Computed values

According to WC, BaGe₂ (P3̄m1) (lattice parameters set to BaSi₂ values) has a computed energy gap of 0.00 eV. As measured, unstrained BaGe2 (orthorhombic, Pnma) has a band gap of 1.0 eV.
According to HSE12s, GeMn₂Ni₃ (P6₃/mmc) has a magnetic moment of 1.96 μB per atom.